Calculated properties

Task: estimate the RPBE+D3 result for HgFI [P-4m2, no. 115].
Answer: effective mass of electrons 0.16 mₑ

Q: What does PBE+D3(BJ) give for WMo3S6Se2 [P-6m2, no. 187] (+0.75% [11-20] uniaxial strain) (remark: doubtful)?
A: The effective mass of electrons is 0.62 mₑ.

Task: estimate the LDA result for GaAl2P3 [P3m1] (-0.8% biaxial strain in the (0001) plane).
Answer: effective mass of electrons 0.33 mₑ

Q: What does PBE give for ordered Hf0.5Ti0.5O2 [Pc, no. 7] (biaxially strained by -0.5% in the (001) plane)?
A: The effective mass of electrons is 1.94 mₑ.